Simulation summary

At the r2SCAN+rVV10 with independent particles and HSE06's gap, at long wavelengths level, BaGe2Se5 (Fd-3m) shows an independent-particle birefringence Δn in the long-wavelength limit of 0.000.